Within r²SCAN, PPtY (No. 187) is found to have an Y 4d orbital occupancy per atom of 2.0, a centroid of the occupied Y 4d PDOS (E_F = 0) of -3.13 eV, a Pt 5d orbital occupancy per atom of 8.9, a centroid of the occupied Pt 5d PDOS (E_F = 0) of -4.04 eV, a P 3p orbital occupancy per atom of 3.8 and a centroid of the occupied P 3p PDOS (E_F = 0) of -4.16 eV.